GaB2P3 [Cm], V_P^0 (site 1 of 6), 24-atom supercell, referenced to the pure elements by LDA (remark: doubtful: it includes the strain energy of another functional's geometry) => energy of formation 4.21 eV